optB88-vdW predicts that a (110) slab of H6PtSr2 (Cmce) (film thickness 10.3 Å) has a calculated band gap of 2.09 eV.
PBEsol gives a slab cut parallel to the (10-10) plane of InPdTi (~8 Å thick, outermost In replaced by Zn) a calculated band gap of 0.00 eV.
HSE12s gives a (100) slab of InZr5 (Cmmm) (film thickness 6.6 Å) a calculated band gap of 0.00 eV.
LDA predicts that a 2D sheet of Hf2Se8TiZr (P2/m) (1L) (remark: doubtful: the gap is so narrow that the bands may be crossed or inverted) has a calculated band gap of 0.08 eV.